Calculated properties

Crystal  Symmetry  System  Method  Remark  Result
gaseous Mn(CO)4⁺  -  quintet, cation of: tetracarbonylmanganese  PBE0-D3(BJ)//ωB97X-D3(BJ)  the singlet is spin-contaminated, so the true gap may differ much; a ground state's spin is unsure  singlet energy relative to the quintet (without ZPE) 0.36 eV
otherwise Cl-passivated Si(001)-2×1 surface  -  reaction H* + H* → H2(g) (recombinative desorption) at the two atoms of one dimer (Si-H and Ge-H), 2.36 nm² cell  HSE06-D3(BJ)//r²SCAN+rVV10  r2SCAN+rVV10 missed its lab check on barriers; a higher saddle may lie on the way; other bonds change too; the surface rearranged as it relaxed  E_act 2.25 eV; reverse activation barrier measured from the adsorbed final state 0.53 eV
the reaction CHCH(O)CHCHC* → CCHCHCHO* + CH* on W(110)  -  -  harmonic transition-state theory on RPBE//rev-vdW-DF2  -  log10(kf/s⁻¹) at 200 °C 9.9; log10(kf/s⁻¹) at 300 °C 10.5; log10(kf/s⁻¹) at 400 °C 10.9; log10(k_rev/s⁻¹) at 300 °C, per site at unit coverages -0.4
monoclinic hafnia  P2₁/c  Hf-site La, charge -1, no free-carrier scattering, 1e20 defects/cm³  r²SCAN + T-matrix and Boltzmann transport  this method missed its lab check on dopants that give free carriers; the defect's scattering is probably a little low; the host's anharmonic force constants fit less well than usual  ⟨τph-def⁻¹⟩ at 1.5 THz 4.5 ns⁻¹; ⟨τph-def⁻¹⟩ at 2 THz 17 ns⁻¹; ⟨τph-def⁻¹⟩ at 3 THz 56 ns⁻¹; ⟨τph-def⁻¹⟩ at 4 THz 63 ns⁻¹; ⟨τph-def⁻¹⟩ at 6 THz 71 ns⁻¹; ⟨τph-def⁻¹⟩ at 8 THz 110 ns⁻¹
amorphous Si₃N₄ with 4.3 NH₂ and 4.3 NH per 100 Å² of surface  -  reaction N-H* + MoO2Cl2 → N-MoO2Cl* + HCl at a full inhibitor layer of 1,2-ethanedithiol (bound by ethanedithiol + NH2* → C2H5S2* + NH3; 3.4 per nm²), 1.16 nm² cell  optB88-vdW//r²SCAN+rVV10  not checked against measurements; its edge-sharing tetrahedra may be unusually reactive; one patch of a glass that a learned potential made; the reference layer relaxed to a lower form; the slab has a lower form  ΔETS (vs. separated reactants) 0.62 eV; activation barrier relative to the adsorbed state 1.32 eV; reaction energy to the adsorbed products, relative to the separated reactants 0.26 eV; net reaction energy with reactants and products at infinite separation 0.34 eV
reaction HCOOH* → HCO* + OH* on Ru(0001) precovered with 1.3 (EtCp) per nm²  -  1.59 nm² cell  rev-vdW-DF2  this method missed its lab check on clean surfaces' barriers  barrier height from the adsorbed reactant to the transition state 0.18 eV
the reaction cyclo[CH2CH2CH2CHCHCH]* → chd* + H* on Al-terminated RuAl(100)  -  chd: 1,3-cyclohexadiene  rev-vdW-DF2  this method missed its lab check  barrier height from the adsorbed reactant to the transition state 1.18 eV
γ-InSe  R3m  F on Se's site, on the 3a site with 3 In neighbours at a mean 2.65 Å  HSE06 hybrid DFT  a further charge may be stable; this method missed its lab check  maximum stable charge state 1 e; lowest stable charge state -1 e